Task: estimate the HSE result for Y4C7 (P21/c).
Answer: magnetization M 0.00 μB per atom

Task: estimate the r2SCAN+rVV10 result for Hg2PoSe (P2/m).
Answer: magnetization M 0.00 μB per atom

Q: What does r²SCAN give for Ba3Pd2 (P-3m1)?
A: The magnetization M is 0.00 μB per atom.

Q: What does r2SCAN+rVV10 give for Be4Te3S (I-42m)?
A: The magnetization M is 0.00 μB per atom.

Task: estimate the r2SCAN+rVV10 result for PaNb3O10 (P6/mmm).
Answer: magnetization M 0.00 μB per atom

Task: estimate the r²SCAN result for Ba5Nb2O9 (P63/mmc).
Answer: magnetization M 0.00 μB per atom

Q: What does r²SCAN give for YMg3Si4 (Amm2)?
A: The magnetization M is 0.00 μB per atom.

Task: estimate the r2SCAN+D4 result for PtAuTe2 (R3m).
Answer: magnetization M 0.00 μB per atom